Calculated properties

PBEsol+DMFT gives In4Au2TiZr in #65 a largest screened d-shell local moment in the paramagnetic phase of 0.287 μB, a maximum short-time (τ = 0) d-shell moment of 1.717 μB and a quasiparticle mass enhancement of 1.149. PBEsol+DMFT predicts that a neutral gallium monovacancy (VGa) (site 3 of 3) in Ga5Co4Rh in #123 (40-atom cell) has a largest screened d-shell local moment in the paramagnetic phase of 0.223 μB and a maximum short-time (τ = 0) d-shell moment of 1.400 μB. PBEsol+DMFT gives Ti4La3SrO12 in #25 a largest screened d-shell local moment in the paramagnetic phase of 0.338 μB and a maximum short-time (τ = 0) d-shell moment of 1.326 μB. PBEsol+DMFT predicts that Ni3Co2 in #166 has a largest screened d-shell local moment in the paramagnetic phase of 0.955 μB, a maximum short-time (τ = 0) d-shell moment of 1.663 μB and a quasiparticle mass enhancement of 2.384. PBEsol+DMFT gives the NiCo(001) surface in #12 (11.3 Å film) a largest screened d-shell local moment in the paramagnetic phase of 1.363 μB, a maximum short-time (τ = 0) d-shell moment of 1.782 μB and a quasiparticle mass enhancement of 2.866. PBEsol+DMFT predicts that In2CuCo in #191 has a largest screened d-shell local moment in the paramagnetic phase of 0.808 μB and a maximum short-time (τ = 0) d-shell moment of 1.558 μB. PBEsol+DMFT predicts that a cadmium substitutional on copper (CdCu) in rhombohedral CuLaO3 (25% Cd) has a largest screened d-shell local moment in the paramagnetic phase of 0.144 μB and a maximum short-time (τ = 0) d-shell moment of 0.942 μB. PBEsol+DMFT predicts that a molybdenum substitutional on titanium (MoTi) in 1T-TiS2 (1 in 9) has a largest screened d-shell local moment in the paramagnetic phase of 1.214 μB and a maximum short-time (τ = 0) d-shell moment of 2.065 μB. PBEsol+DMFT gives a neutral Au-on-Zr antisite (14-fold site) in Zr4PdAu in P4/mmm (24-atom cell) a largest screened d-shell local moment in the paramagnetic phase of 0.026 μB and a maximum short-time (τ = 0) d-shell moment of 0.790 μB. PBEsol+DMFT predicts that D03 Fe3Ge has a largest screened d-shell local moment in the paramagnetic phase of 2.406 μB and a maximum short-time (τ = 0) d-shell moment of 2.647 μB. PBEsol+DMFT predicts that NiSbO2 in #20 has a largest screened d-shell local moment in the paramagnetic phase of 0.921 μB and a maximum short-time (τ = 0) d-shell moment of 1.049 μB. PBEsol+DMFT gives a neutral Cu interstitial in ScMnF5 in C2/c (28-atom cell) a largest screened d-shell local moment in the paramagnetic phase of 4.920 μB and a maximum short-time (τ = 0) d-shell moment of 4.928 μB. PBEsol+DMFT gives GaCr6Ge in #200 a largest screened d-shell local moment in the paramagnetic phase of 0.191 μB, a maximum short-time (τ = 0) d-shell moment of 1.973 μB and a quasiparticle mass enhancement of 1.293. PBEsol+DMFT gives neutral antisite nickel on the aluminum sublattice (NiAl) in AlNiCoFe in #216 (32-atom cell) a largest screened d-shell local moment in the paramagnetic phase of 2.532 μB and a maximum short-time (τ = 0) d-shell moment of 2.744 μB. PBEsol+DMFT gives the CrNb4N5(001) surface in #87 (8.6 Å film) a largest screened d-shell local moment in the paramagnetic phase of 3.778 μB and a maximum short-time (τ = 0) d-shell moment of 3.905 μB. PBEsol+DMFT gives Ti2TaHfSe8 in #12 a largest screened d-shell local moment in the paramagnetic phase of 0.135 μB, a maximum short-time (τ = 0) d-shell moment of 1.495 μB and a quasiparticle mass enhancement of 1.099. PBEsol+DMFT gives a hafnium substitutional on gallium (HfGa) in Heusler GaCo2Fe (1 in 8) a largest screened d-shell local moment in the paramagnetic phase of 2.605 μB and a maximum short-time (τ = 0) d-shell moment of 2.800 μB. PBEsol+DMFT predicts that the (10-10) surface of Sc3CoIn in P63/mmc (11.8 Å film) has a largest screened d-shell local moment in the paramagnetic phase of 0.000 μB, a maximum short-time (τ = 0) d-shell moment of 1.377 μB and a quasiparticle mass enhancement of 1.026. PBEsol+DMFT gives Ti substituting for Cr in AlB2-type CrB2 in P6/mmm (1 in 8) a largest screened d-shell local moment in the paramagnetic phase of 1.140 μB and a maximum short-time (τ = 0) d-shell moment of 2.176 μB. PBEsol+DMFT gives a neutral tantalum monovacancy (v(Ta)) in AlRuVTa in #216 (32-atom cell) a largest screened d-shell local moment in the paramagnetic phase of 2.270 μB and a maximum short-time (τ = 0) d-shell moment of 2.712 μB. PBEsol+DMFT predicts that BiFe2CaO6 in #146 has a largest screened d-shell local moment in the paramagnetic phase of 4.223 μB and a maximum short-time (τ = 0) d-shell moment of 4.322 μB. PBEsol+DMFT predicts that a neutral aluminum monovacancy (VAl) (next to 9 Al, 1 Co and 4 Ru) in Al3CuCo3Ru in #99 (32-atom cell) has a largest screened d-shell local moment in the paramagnetic phase of 1.316 μB and a maximum short-time (τ = 0) d-shell moment of 1.745 μB. PBEsol+DMFT gives an ultrathin sheet of InRuI6 in #5 (2 layers) a largest screened d-shell local moment in the paramagnetic phase of 0.868 μB and a maximum short-time (τ = 0) d-shell moment of 1.523 μB. PBEsol+DMFT gives Ta substituting for Zr in CaZrMn4Si4 in P4/mmm (1 in 4) a largest screened d-shell local moment in the paramagnetic phase of 2.121 μB and a maximum short-time (τ = 0) d-shell moment of 2.696 μB. PBEsol+DMFT predicts that Al13Mn4Si4 in #119 has a largest screened d-shell local moment in the paramagnetic phase of 0.377 μB and a maximum short-time (τ = 0) d-shell moment of 1.884 μB. PBEsol+DMFT gives V2Al3 in C2/m a largest screened d-shell local moment in the paramagnetic phase of 0.176 μB and a maximum short-time (τ = 0) d-shell moment of 1.895 μB. PBEsol+DMFT predicts that a selenium substitutional on sulfur (SeS) (next to 1 Ag and 3 Ni) in AgNi6S8 in #148 (1 in 16) has a largest screened d-shell local moment in the paramagnetic phase of 0.149 μB and a maximum short-time (τ = 0) d-shell moment of 1.085 μB. PBEsol+DMFT gives FeBaP in #129 a largest screened d-shell local moment in the paramagnetic phase of 0.260 μB, a maximum short-time (τ = 0) d-shell moment of 1.708 μB and a quasiparticle mass enhancement of 1.235. PBEsol+DMFT predicts that normal spinel Al2NiO4 has a largest screened d-shell local moment in the paramagnetic phase of 1.903 μB and a maximum short-time (τ = 0) d-shell moment of 1.929 μB. PBEsol+DMFT gives neutral antisite titanium on the aluminum sublattice (TiAl) in Al2NbTi in #123 (32-atom cell) a largest screened d-shell local moment in the paramagnetic phase of 0.207 μB and a maximum short-time (τ = 0) d-shell moment of 1.728 μB. PBEsol+DMFT gives FeMgRb2H6 in #164 a largest screened d-shell local moment in the paramagnetic phase of 0.000 μB and a maximum short-time (τ = 0) d-shell moment of 1.243 μB. PBEsol+DMFT predicts that the AgAu4Mn(101) surface in #123 (9.4 Å film) (remark: not the ground state) has a largest screened d-shell local moment in the paramagnetic phase of 4.044 μB and a maximum short-time (τ = 0) d-shell moment of 4.109 μB.